## Ba₂MnIrO₆ (Fm3̄m)
r2SCAN+U results
elastic constant C11: 200 GPa
elastic constant C12: 97.5 GPa
elastic constant C44: 78.1 GPa

## La2Ni2Ir (Immm)
DFT-r2SCAN results
elastic constant C11: 162 GPa
elastic constant C12: 86.1 GPa
elastic constant C13: 79.4 GPa
elastic constant C22: 155 GPa
elastic constant C23: 74.7 GPa
elastic constant C33: 119 GPa

## alpha-Li₂ZnGeS₄
DFT-r2SCAN results
elastic constant C11: 78.1 GPa
elastic constant C12: 37.1 GPa
elastic constant C13: 25.3 GPa
elastic constant C22: 65.4 GPa
elastic constant C23: 26.9 GPa
elastic constant C33: 87.9 GPa

## SrAg₂AsS₄ (I222)
DFT-r2SCAN results
remark: elastically unstable
elastic constant C44: -8.3 GPa
elastic constant C55: -0.8 GPa
elastic constant C66: 5.8 GPa